First-principles data

PBEsol predicts that Sc₂GeO₅ (space group C2/c, #15) (uniaxial strain ε = +1% along [010]) has a calculated band gap of 4.20 eV.
LDA gives AgSb₂Se₄ (space group R3̄m, #166) (with the lattice vectors of AgSb₂Te₄) a D(E) averaged from about 0.2 eV below to about 0.2 eV above E_F of 0.471 states/eV per atom.
SCAN+rVV10 gives Zr₄NiGa (space group P4/mcc, #124) (P = 12 GPa) a D(E) averaged from about 0.4 eV below to about 0.4 eV above E_F of 1.070 states/eV per atom.
AK13 gives SrYCuS₂Se (space group Cmcm, #63) a CBM effective mass of 0.85 m_0.
vdW-DF-cx predicts that Ag₄In₂Sn (space group R3̄m, #166) has a calculated band gap of 0.00 eV.
r2SCAN gives MoNi3 (space group R-3m) a net magnetization of 0.40 μ_B/atom.
PET-OMat-S (machine-learned potential) gives DyFe3B2 (space group P6/mmm) an elastic stiffness c44 of 121.4 GPa, a Poisson's ratio from the Hill-averaged bulk and shear moduli of 0.308, a longitudinal wave velocity of the polycrystalline aggregate of 5.726 km/s, a transverse sound velocity v_t of the polycrystalline aggregate of 3.014 km/s and a Debye temperature Θ_D from the average sound velocity of 448.0 K.
PBEsol predicts that Cu₂InGaS₄ (space group I4̄2m, #121) (P = 4.5 GPa) has a calculated direct band gap of 0.442 eV.
r2SCAN gives Bi₂YInO₆ (space group Pc, #7) a lattice parameter a of 5.702 Å, a b of 6.088 Å, a lattice parameter c of 10.17 Å, a mass per unit volume of 8.062 g/cm3, a mean nearest-neighbor separation of 2.190 Å and a β angle of the conventional unit cell of 123.1 degrees.
PBEsol+DMFT predicts that CdMn₂SSe₂ (space group Imm2, #44) (with the lattice vectors of CdZn₂SSe₂) has a maximum dynamically screened moment of a d shell in the paramagnetic state of 4.763 μ_B and a largest instantaneous d-shell moment m_inst of 4.787 μ_B.
MACE-MPA-0 (machine-learned potential) predicts that Hf₂Nb₂CN (space group P3m1, #156) (remark: without LO-TO splitting) has a highest phonon wavenumber at q = 0 (without LO–TO splitting) of 543 1/cm.
r2SCAN predicts that ScMo2B6 (space group P6/mmm) has a compression modulus of 274 GPa.
r2SCAN gives Sr2Zn3Al (space group P-6m2) a volume of 25.5 Å3/atom.
PBEsol gives Fe5Ni6Ga (space group C2/m) (remark: without LO-TO splitting) a highest phonon wavenumber at q = 0 (without LO–TO splitting) of 302 1/cm.
HSE06 gives InB₃AsPSb₂ (space group I2₁2₁2₁, #24) a calculated direct band gap of 0.595 eV.
AM05 gives Na₂InAlSe₄ (space group I4̄, #82) an elastic stiffness c13 of 23.74 GPa, an elastic stiffness c33 of 21.94 GPa, an elastic stiffness c44 of 15.63 GPa, a Poisson's ratio from the Hill-averaged bulk and shear moduli of 0.338, a longitudinal wave velocity of the polycrystalline aggregate of 3.218 km/s and a transverse sound velocity v_t of the polycrystalline aggregate of 1.592 km/s.
HSE06+D3 gives W2TiS5Te (space group Cm) a shortest bond length from Te to its first coordination sphere of 2.713 Å and a longest Te–neighbour distance in the first coordination sphere of 2.786 Å.
HLE17 gives In₃Ga₂P₂As₃ (space group Imm2, #44) ((010)-plane biaxial strain: -3.6%, cell clamped out of plane) a calculated band gap of 0.73 eV.
HSE06 predicts that AgRuNi₂C (space group P4/mmm, #123) (with the lattice vectors of MgRuNi₂C) has a calculated band gap of 0.00 eV.
mTASK gives C₆H₄S₄ (space group P2₁/c, #14) a hole effective mass (harmonic mean over directions) of 2.163 m_0.
PET-OMat-S (machine-learned potential) predicts that Mg₆MnAs₂ (space group P6̄2m, #189) has a volume of 19.7 Å3/atom.
PBEsol gives KLiIrCl₆ (space group P312, #149) a formation energy per atom of -1.16 eV per atom.
PBEsol+D3(BJ) gives C₄H₅F₃O₃ (space group P1̄, #2) (P = 6 GPa) (remark: doubtful) a CBM effective mass of 4.50 m_0.
r2SCAN predicts that Sc₃AsS₃ (space group P2₁/m, #11) has a compression modulus of 81 GPa.